Simulation summary

Calculations on the V5Al (100) surface in No. 65 (6.4 Å thin film) with r2SCAN yield a surface energy σ of 2.63 J/m2. With r2SCAN, we obtain for a neutral vacant O site (3-fold site) in MgCoCuO4 in No. 74 (relative to the pure elements, supercell of 28 atoms) (remark: doubtful) a formation energy E_f of 3.60 eV. Calculations on Ba4CaTa3O12 in No. 229 with LDA (remark: doubtful: it includes the strain energy of another functional's geometry) yield an E_f of -3.37 eV per atom. Calculations on AgCdGaTeSe2 in No. 9 with PBEsol yield a V/N of 27.4 A^3/atom. With HSE06, we obtain for N at the O position (next to 2 Bi and 1 In) in InBiO4 in No. 65 (1-in-16 replacement) (remark: doubtful: the cell isn't fully relaxed) a substitution energy of 4.32 eV. Calculations on a neutral vacant Te site (site 1 of 3) in a sheet of PtPdTe3Se (relative to the pure elements, supercell of 24 atoms) with rVV10 yield a formation energy E_f of 1.28 eV. With SevenNet-l3i5 (machine-learned potential), we obtain for Re at the Pd position (site 1 of 2) in D022 TaPd3 in No. 139 (1-in-27 replacement) a substitution energy of 1.23 eV. Calculations on MgSc2MnO6 in No. 148 with r2SCAN yield a lattice parameter a of 5.268 Å and a length of lattice vector c of 13.14 Å. With PET-OMat-S (machine-learned potential), we obtain for the MoNiSi (100) surface in No. 62 (11.9 Å thin film) a surface energy σ of 2.90 J/m2. Calculations on a 2D sheet of Ge2AlTaO6 with HSE12 yield an ionization potential of 6.77 eV. With HSE06, we obtain for Mg8LaAg4 in No. 139 an E_f of -0.20 eV per atom. With r2SCAN, we obtain for La2YSbP in Pmc21 a DOS near EF (about ±0.4 eV) of 0.752 states/eV per atom and a mixing energy relative to La2YSb2 and La2YP2 in the P4/mbm structure of 26.24 meV/atom.